Calculated properties

Formula & Space group & Theory & Result \\
\hline
Rb3Au3Cl8 & C2/c & DFT-HSE06 & calculated least direct gap 0.99 eV; calculated band gap with spin-orbit coupling 0.95 eV; calculated least direct gap with spin-orbit coupling 0.95 eV \\
BaMgAu$_{2}$Sn & I$\bar{4}$m2 & DFT-r2SCAN & unscreened plasma energy of free electrons 4.10 eV; least unscreened plasma energy over polarisations 3.81 eV; lowest plasmon 9.57 eV; plasmonic quality −ε1/ε2 at 633 nm 0.38; sunlight absorbed by an opaque piece 41 %; daylight through a 10 nm film 27 % \\
Tl$_{4}$Sc$_{3}$NpSe$_{8}$ & R$\bar{3}$m & r2SCAN+rVV10 & volume 26.8 Å³ per atom \\
Ba$_{2}$PdGa & R3m & r2SCAN+rVV10 & nearest neighbours (Pd–Ga) 2.60 Å; nearest neighbours (Ba–Ga) 3.37 Å; nearest neighbours (Ba–Pd) 3.37 Å \\